The (100) facet of AlPtCa (P4/nmm) (6.3 Å film) was studied in HSE, where its computed band gap equals 0.0 eV.
A (100) film of Ni2AuZn (about 8 Å thick (on the ordered crystal's own axes), with Pt for the outermost Au) was studied in HSE, where its computed band gap equals 0.0 eV.